Computed values

compound  symmetry  system  theory  remark  result  experiment
Ti₄MnFe₂Pd  P4/mmm, no. 123  -  DFT-PBEsol  -  V/N 13.2 Å^3/atom  -
TaWCN  P6̄m2, no. 187  neutral W-site vacancy (V_W) (next to 6 C), supercell size: 32 atoms  v2-sregTM  -  average DOS within approximately ±0.4 eV of the Fermi level 0.233 states/eV per atom  -
Hf₂NbSb  P4/mmm, no. 123  substitutional Ta impurity at the Nb site (Ta_Nb), 25% Ta substitution  r2SCAN+SOC  -  average DOS within approximately ±0.4 eV of the Fermi level 0.625 states/eV per atom  -
Zr₅TaC₂N₄  P6̄m2, no. 187  neutral N-site vacancy (V_N) (6-fold site), 48-atom supercell, elemental reference states  r2SCAN+D3(BJ)  -  defect formation energy 3.55 eV  -
RbAgZnS₂  Cmme, no. 67  -  DFT-PBEsol  -  directional harmonic mean hole mass ⟨1/m_h*⟩⁻¹ 0.576 m_e  -
Mn6CN2  P-31m  -  DFT-r2SCAN  doubtful  formation energy per atom -0.28 eV atom⁻¹  -
orthorhombic ytterbium trifluoride  -  (010) face, film 16.9 angstroms in thickness  DFT-PBEsol  -  work function 8.31 eV  -
Sc₃HfPd₄  R3̄m, no. 166  -  DFT-PBEsol  -  lowest zone-center optical phonon frequency (negative if imaginary) 49.87 cm^-1  -
YAgSn  -  (10-10) film, approximately 8 Å thick, with Zn on the outermost Ag sites  SOGGA  -  average DOS within approximately ±0.2 eV of the Fermi level 0.687 states/eV per atom  -
CoPd₆Zn  P4/mmm, no. 123  neutral Co-on-Zn antisite defect (Co_Zn), supercell size: 32 atoms  DFT-PBEsol  -  average DOS within approximately ±0.4 eV of the Fermi level 1.198 states/eV per atom; spin polarisation near the Fermi level -40.42 %; total spin moment per cell 15.34 Bohr magnetons; maximum spin magnetic moment on a single atom 2.082 Bohr magnetons  -
Cs₂MoBr₆  Fm3̄m, no. 225  neutral Cs-site vacancy (V_Cs), supercell size: 36 atoms  DFT-HSE06  -  total spin moment per cell 7 Bohr magnetons; maximum spin magnetic moment on a single atom 1.484 Bohr magnetons  -
TiTaSb  I4/mmm, no. 139  (001) face, film 21.4 angstroms in thickness  DFT-PBEsol  -  average DOS within approximately ±0.2 eV of the Fermi level 0.762 states/eV per atom  -
Sc₃Pd₁₂Al  P4/mmm, no. 123  substitutional Au impurity at the Pd site (Au_Pd) (site 2 of 5), substituted fraction x = 1/24  DFT-r2SCAN  -  average DOS within approximately ±0.4 eV of the Fermi level 0.596 states/eV per atom  -
HfZr₂Ni₃Ga₃  Amm2, no. 38  -  MS-B86bl  -  average DOS within approximately ±0.4 eV of the Fermi level 0.443 states/eV per atom  -
Sc₃Pt₇Si₄  P1̄, no. 2  neutral Sc-on-Pt antisite defect (Sc_Pt) (next to 2 Si), supercell size: 28 atoms  DFT-HSE06  -  average DOS within approximately ±0.4 eV of the Fermi level 0.334 states/eV per atom  -
cotunnite PbCl2  Pnma  -  evGW0@PBEsol  -  calculated lowest direct bandgap 4.626 eV  band gap 4.88 eV (orthorhombic, 298 K)